Simulation summary

crystal & space group & case & theory & result \\
\hline
Au2Ni3Sn2 & C2/m & +1.5% uniaxial strain along [001], other dimensions held & PBE & ⟨d_NN⟩ 2.605 Å; distance from nickel to the closest atom in its first coordination shell 2.588 Å; longest Ni–neighbour distance in the first coordination sphere 2.737 Å \\
Cs₂AuCuO₄ & Amm2 & - & SevenNet-0 (machine-learned potential) & bulk modulus 28 GPa \\
Cu₂Fe₂PAs & P4mm & - & r²SCAN & D(E) averaged from about 0.2 eV below to about 0.2 eV above E_F 0.687 states/eV per atom; spin polarization near E_F 12.08 %; largest local spin magnetic moment μ_spin 2.427 μ_B \\
Hf₂TiMoSi₄ & Pmmm & under 12 GPa pressure & PBE & D(E) averaged from about 0.2 eV below to about 0.2 eV above E_F 0.612 states/eV per atom \\